Calculated properties

At the SevenNet-l3i5 (machine-learned potential) level, La3CoSn [Pm-3m] (-0.8% biaxial strain in the (111) plane) shows a lowest ω_opt(Γ) (< 0 if imaginary) of 36.55 cm⁻¹.

According to HSE03, GaPtSrBa [R3m] (P = 2 GPa) has a lowest ω_opt(Γ) (< 0 if imaginary) of 55.55 cm⁻¹.

According to PBEsol0, SnPb3O6 [R-3] (P = 1.5 GPa) has a lowest ω_opt(Γ) (< 0 if imaginary) of 64.34 cm⁻¹.

According to DFT-r2SCAN, wurtzite CdS [P63mc] (uniaxial strain ε = -1% along [1-100]) has a lowest ω_opt(Γ) (< 0 if imaginary) of 41.21 cm⁻¹, a lattice thermal conductivity (κ_xx + κ_yy + κ_zz)/3 at 300 K of 14.11 W m⁻¹ K⁻¹, an in-plane (⊥ c) lattice thermal conductivity at 300 K of 13.85 W m⁻¹ K⁻¹, a c-axis phonon thermal conductivity κ_ph at T = 300 K of 14.62 W m⁻¹ K⁻¹ and a κ_l,avg (300 K, no isotope scattering) of 14.86 W m⁻¹ K⁻¹. When unstrained CdS (P63mc) is measured, the thermal conductivity is 20 W/(m K) (300 K, approximate). When unstrained CdS (greenockite, P63mc) is measured, the thermal conductivity is 14 W/(m K) (in the basal plane) and the thermal conductivity is 16 W/(m K) (along c).